Crystal	Space group	Case	Theory	Remark	Smallest-magnitude principal value of the ¹¹B hyperfine tensor [MHz]	¹¹B principal hyperfine component A2 (intermediate in magnitude) [MHz]	Largest-magnitude principal value of A(¹¹B) [MHz]	Core spin-polarisation contribution to the ¹¹B Fermi contact term [MHz]
cubic BN	#216	Ni atom occupying a B lattice site, charge +1, spin 1, about Cs symmetry, nucleus: B with 4 N at 1.55 to 1.57 Å, 2.58 Å from the atom with the most spin	HSE	in a test radical the isotropic part was over 25% off the all-electron value	-0.82	-3.92	-4.57	0.63